Simulation summary

a collision-limit estimate on PBE0-D3(BJ) gives the gas-phase reaction Hf(NH2)(OMe)3 → Hf(OMe)3 + NH2 (remark: not checked against measurements) a log10 of an upper bound on the high-pressure rate constant in s⁻¹ (200 °C) of -26.6, a log10 of an upper bound on the high-pressure rate constant in s⁻¹ (300 °C) of -18.6 and a log10 of an upper bound on the high-pressure rate constant in s⁻¹ (400 °C) of -13.0.
a collision-limit estimate on PBE0-D3(BJ) gives the gas-phase reaction SbCl2(OtBu) → SbCl2 + OtBu (remark: not checked against measurements) a log10 of an upper bound on the high-pressure rate constant in s⁻¹ (200 °C) of -12.4, a log10 of an upper bound on the high-pressure rate constant in s⁻¹ (300 °C) of -6.8 and a log10 of an upper bound on the high-pressure rate constant in s⁻¹ (400 °C) of -2.9.